DFT results

Within DFT (PBE), a (110)-oriented cubic cadmium sulfide surface [F-43m] (12.6 Å slab) is found to have a calculated smallest direct gap of 1.476 eV. In experiments on bulk CdS (zincblende, F-43m), the band gap is 2.4 eV (300 K, direct).